Within RPBE//rev-vdW-DF2, H abstraction from adsorbed AlH2Cp, giving adsorbed AlHCp and adsorbed H, on Al/Ru-terminated RuAl(110) (remark: an adsorbate's ring lies on the surface, and has nearly left its metal; the top lies below the separated reactants or products) is found to have a barrier height from the adsorbed reactant to the transition state of 0.04 eV.

the reaction (CH3)2NNH2* → N(CH3)2* + NH2* on Ir(111) precovered with 7.8 Cl per nm² (1.03 nm² cell) was studied in optB88-vdW//rev-vdW-DF2 (remark: the same calculation in rev-vdW-DF2 missed its lab check on clean surfaces' barriers; the barrier may be too high, as the path starts above the reactants' lowest state; the saddle has no imaginary mode on a rigid slab; the layer rearranges into a higher form than its reference, and a lower one may exist; the search may have missed a lower arrangement of the layer), where its barrier height from the adsorbed reactant to the transition state equals 1.51 eV and its change in transition-state energy from the clean surface, with both energies relative to the gas equals 1.74 eV.